compound  space group  theory  lowest principal piezoelectric d coefficient (E ∥ polar axis) [pC/N]  max. thickness-shear k² [%]  max. clamped-film piezoelectric constant e31,f [C/m²]  largest ratio of the squared effective piezoelectric coefficient e31,f to the absolute permittivity [GPa]
wurtzite lithium bromide  P6_3mc  r²SCAN  -8.0  8.9  0.27  1.6